Simulation summary

We ran DD-PBE0 on HSE06 geometries on Ru on Si's site in 4H-SiC (space group P63mc) (4H polytype, charge -1, spin 1/2, on the hexagonal site of Si, about Cs symmetry, nucleus: Si with 4 C at 1.86 to 1.90 Å, 3.09 Å from the atom with the most spin) (remark: the isotropic part lacks core polarization) and found that its isotropic ²⁹Si hyperfine coupling a is -21.2 MHz and its axial ²⁹Si hyperfine coupling b (A∥ = a + 2b) is -1.32 MHz. We ran r2SCAN on HSE06 geometries on Au on Si's site next to Ge on Si's site in diamond cubic Si (space group Fd-3m) (charge 0, spin 3/2, about C3v symmetry, nucleus: Si with 4 Si at 2.36 Å, 5.94 Å from the atom with the most spin, mean of 6 alike) (remark: the ground state is unsure; the isotropic part lacks core polarization) and found that its isotropic ²⁹Si hyperfine coupling a is -8.65 MHz and its axial ²⁹Si hyperfine coupling b (A∥ = a + 2b) is -1.56 MHz.